We ran r2SCAN meta-GGA on FePd2 (Immm) and found that its ρλ product along the least favorable axis is 14.2 ×10⁻¹⁶ Ω m² and its current spin polarization is 46 %.

When Ta3PdN (Cmcm) is calculated with r2SCAN meta-GGA, the calculated band gap with SOC is 0.00 eV.

We ran r2SCAN meta-GGA on Mg4Pt2GaAl (P-6m2) and found that its mean atoms-in-molecules (AIM) charge on Mg is 1.54 e, its mean atoms-in-molecules (AIM) charge on Pt is -3.83 e, its mean atoms-in-molecules (AIM) charge on Ga is 0.00 e and its mean atoms-in-molecules (AIM) charge on Al is 1.49 e.

When ordered Na₁.₅Li₀.₅RuO₃ (#12) is calculated with r2SCAN meta-GGA, the Vzz(Li) is 0.061 ×10²¹ V/m², the EFG asymmetry parameter η at the Li site is 0.15, the magnitude of the Li quadrupole coupling constant is 0.059 MHz, the highest nuclear quadrupole resonance frequency of lithium is 0.030 MHz, the Vzz(Ru) is 10.0 ×10²¹ V/m² and the EFG asymmetry parameter η at the Ru site is 0.04.